Formula & Symmetry & System & Theory & Remark & Result \\
\hline
amorphous InGaO_x (In/Ga = 1/5) & - & O atom (bonded to 3 Ga; 2.55 Å from the defect) at an O vacancy holding one H (charge -1; as H on metal; the missing O was bonded to 3 Ga; nearest metals Ga at 1.7 Å, Ga at 1.8 Å, Ga at 2.2 Å, In at 3.2 Å and Ga at 3.4 Å) & HSE06 on r²SCAN geometries & such values missed their lab check; a learned potential made the glass; metals trap two of the electrons, and in HSE06 such forms are almost never as stable as charge +1 & nuclear quadrupole coupling constant C_Q of ¹⁷O 6.85 MHz \\
Sb2Te3 & - & recoiling Te atom, tetradymite structure, bonded to 3 Sb, 140-atom cell at 0 K, at r2SCAN+rVV10's lattice, kicked along [0.93 -1 0.07 -0.01], 36° from pointing at a bonded neighbour, on a line that passes 1.8 Å from the Sb atom 2.4 Å ahead & r²SCAN molecular dynamics & not checked against measurements & stored energy E$_{stored}$ of the relaxed displacement damage from a primary knock-on atom of 8.29 eV 3.39 eV \\
the reaction SiHN(C(CH3)(NCH3))(CH3)* → SiN(C(CH3)(NCH3))(CH3)* + H* on Ni/Si-terminated NiSi(010) (axes b < a < c) & - & - & RPBE//rev-vdW-DF2 & - & forward barrier E$_a$,fwd, referenced to the adsorbed reactant 0.48 eV \\
RuAl & Pm-3m & Cd diffusion by exchange with a vacancy, Ru-site species + V_Ru pair, chemical-potential range cut off by elemental precipitation or spontaneous vacancies, stability against other compounds not imposed & RPBE on r²SCAN geometries & the same calculation in r2SCAN missed its lab check; an upper bound; diffusion in real samples may be far faster & E$_a$ for diffusion, equilibrium c$_v$, Ru-rich 3.62 eV; E$_a$ for diffusion, equilibrium c$_v$, Al-rich 2.35 eV \\